First-principles data

scandium indium aluminum oxide (ScInAl2O6) (R3), neutral In vacancy, 40-atom cell, from the pure elements / GGA-PBEsol / ΔEf: 7.63 eV
In2TeSe (P4/mmm), neutral Te vacancy, 32-atom cell, from the pure elements / PET-OMat-S (machine-learned potential) / ΔEf: 1.02 eV
BeGeCTe (I2_12_12_1), neutral Te vacancy, under +3% of biaxial strain in the (010) plane (on the ordered crystal's own axes), 32-atom cell / GGA-PBE (remark: doubtful: the average over energy may be far from the value at the Fermi level itself, and can even change the other way) / density of states within about 0.4 eV of the Fermi energy: 0.231 states/eV per atom
Ga4AlP3As2 (Imm2) / PET-MAD-S 1.6+D3(BJ) (machine-learned potential) / ΔHf: -0.52 eV/atom
Li-Au-Sn compound LiAuSn2 (P-3m1), (10-10) surface plane, 11.3 Å film / r²SCAN / density of states within about 0.2 eV of the Fermi energy: 0.379 states/eV per atom
simple cubic Ge, neutral lattice vacancy, 32-atom cell / r²SCAN / density of states within about 0.4 eV of the Fermi energy: 0.415 states/eV per atom
hcp Ru, (10-10) surface plane, 11.7 Å film / PBE+rVV10L / density of states within about 0.2 eV of the Fermi energy: 1.151 states/eV per atom
ordered PbS0.25Se0.75 (P4/mmm), (110) surface plane, 6.0 Å film / PET-OMat-S (machine-learned potential) / surface energy σ: 0.10 J m⁻²
InGaSe2 (P4/mmm), (110) surface, 8.5 Å film / PET-MAD-S 1.6 (machine-learned potential) / surface energy σ: 0.32 J m⁻²
Au (Fm-3m), (111) surface plane, 11.7 Å film / rSCAN / density of states within about 0.2 eV of the Fermi energy: 0.281 states/eV per atom
titanium tantalum carbide (TiTaC) (Imma) / GGA-PBEsol / a: 6.124 Å / b: 6.165 Å / lattice parameter c: 8.386 Å
B4N3P (R-3m), sheet, 5 layers / PBE+D3(BJ) / cleaving energy: 0.32 J m⁻²